First-principles data

Q: What does PBEsol give for Si$_{2}$CO$_{6}$ [C222]?
A: The lowest Γ-point phonon frequency excluding acoustic modes (imaginary reported as negative) is -145.5 1/cm.

Task: estimate the r2SCAN result for Bi$_{2}$Ca$_{2}$SrBaO [I4mm].
Answer: formation energy -1.8 eV atom⁻¹

Task: estimate the r2SCAN result for Ba6AlSbP [P-6].
Answer: DOS near E$_{F}$ (about ±0.2 eV) 0.720 states/eV per atom

Q: What does PBEsol give for Pb$_{4}$CdZn$_{3}$As$_{6}$Sb$_{2}$ [P1] (on the lattice of Zn3CdSn4As6Sb2)?
A: The calculated band gap E$_{g}$ is 0.0 eV.